monoclinic HfO2 (P21/c), S on O's site next to Sn on Hf's site, charge -1, spin 1/2, on the O site with 3 Hf at a mean 2.08 Å, about C1 symmetry, nucleus: O with 3 Hf at 2.14 to 2.22 Å, 1 Sn at 2.20 Å and 1 O at 2.46 Å, 2.2 Å from the atom with the most spin by r2SCAN on HSE06 geometries (remark: this charge is never the stable one; in a test radical the isotropic part was over 25% off the all-electron value) -> isotropic ¹⁷O hyperfine constant A_iso -122 MHz, axial component of the ¹⁷O hyperfine tensor, (A∥ − A_iso)/2 -12.4 MHz